First-principles data

Calculations on the reaction (Cp)* → cyclo[CCHCHCHCH]* + H* on Si-terminated MnP-type RhSi(011) (axes b < a < c) precovered with 12.6 Si per nm² (1.58 nm² cell) with rev-vdW-DF2 (remark: not checked against measurements; the surface itself rearranges; the search may have missed a lower arrangement of the layer) yield a ΔE_rxn (species adsorbed separately) of -0.09 eV.
With r2SCAN, we obtain for an O atom (bonded to 4 Zn; 3.53 Å from the defect) at interstitial H (charge -1; as a hydroxyl; nearest metals Zn at 2.5 Å, Zn at 2.6 Å, In at 2.7 Å, In at 2.8 Å and In at 3.1 Å) in amorphous In-Ga-Zn oxide (In:Ga:Zn = 1:3:6) (remark: not checked against measurements; a learned potential made the glass; metals trap two of the electrons, and in HSE06 such forms are almost never as stable as charge +1; without the cell's charged background, about 0.2 eV higher per unit of positive charge; with the core hole its sign may differ) a ΔEB(O 1s, initial state) with respect to the pristine-film O average of 0.09 eV and an initial-state O 1s core-level shift (CLS) from the same atom's binding energy in the pristine structure of 0.09 eV.
With PBEsol, we obtain for the band of the symmetric Mo-Cl stretch of Cl bonded to Mo (mixed with the Mo-S stretch of SH bonded to Mo; one mode per cell) at the reacting site after the step O-MoCl4* + H2S → O-MoCl3(SH)* + HCl (earlier: MoCl5 binds at O-H and loses Cl as HCl) on α-cristobalite SiO2(101) with 4.9 single silanols per nm² (1.6 nm² cell) (remark: such values missed their lab check in r2SCAN+rVV10; the product may have lower forms) a harmonic vibrational frequency of 397 cm^-1.
Calculations on the gas-phase ion-pair formation e⁻ + CoCp(NCMe) → Co(NCMe)⁺ + Cp⁻ + e⁻ (NCMe: acetonitrile) with ωB97M-V//ωB97X-D3(BJ) (remark: not checked against measurements; a ground state's spin is unsure) yield a 0 K thermochemical limit for the reaction of 7.38 eV.